When the (111) surface of PrPt3B [P4mm] is calculated with learned potential, on a structure that it relaxed and DFT didn't, the ΔE_ads of C* (MLFF energy, MLFF-optimised geometry) is 2.28 eV, the CH3 adsorption energy from relaxation with a machine-learned potential is 0.46 eV and the ΔE_ads(C) − ΔE_ads(CH3) (MLIP energies, MLIP-relaxed geometry) is 1.83 eV.

In experiments on SnS2 (P-3m1), the band gap is 2.28 eV (single crystal, p-type, halogen-free vapor transport, 5% excess sulfur). We ran HSE06+D3 on SnS2 [R-3m] and found that its computed bandgap energy is 2.2 eV.

We ran VASP (HSE06 on PBE+U geometries) on Ga20In16N36:Sr (10 nm thick) and found that its defect level above the VBM is 0.7863 eV, its E_b (electron capture) is 0.156 eV, its log10(τ_SRH) is -7.98 s and its log10 internal QE at 10 A/cm^2 drive is -0.666 %.

When Sn4Sr3S7 [Cm] is calculated with HSE, the computed bandgap energy is 1.1 eV.

When Si: the Si(001) surface with 1 B, 1 Ge and 1 Si added, structure 7767e0 is calculated with our DFT code (PBEsol), the energy relative to the starting structure is 0.12 eV.

We ran r²SCAN+rVV10 on SnNbSb [Fmmm] and found that its formation energy is -0.2 eV/atom.

When Mo2AlCsO8 [P-3m1] is calculated with r²SCAN, the high-frequency dielectric constant ε_∞ (r2SCAN) is 2.81.

When SnLuKO4 [Pmmn] is calculated with r²SCAN+rVV10, the formation energy is -2.6 eV/atom.

When In2O3: In2O3 with 2 Ga, 1 O and 1 Si added, and 3 In removed, in charge state −1, structure 408c95 is calculated with r²SCAN, the energy relative to the starting structure is -0.67 eV.

When the (110) surface of ThCoGa4 [Cmcm] (no spin) is calculated with r²SCAN+rVV10, the surface energy is 1.6 J/m².

We ran PET-MAD, on a structure that it relaxed and DFT didn't on the (111) surface plane of Ir2ScB2 [Fddd] and found that its ΔE_ads of C* (MLFF energy, MLFF-optimised geometry) is 1.97 eV.

When CuCa2Si [Amm2] is calculated with r²SCAN, the density is 2.96 g/cm³, the decomposition energy ΔE_d (compound minus competing phases) is 61 meV per atom, the cohesive energy (E_coh) is 3.54 eV/atom and the total DOS at the Fermi energy is 0.47 per eV per atom.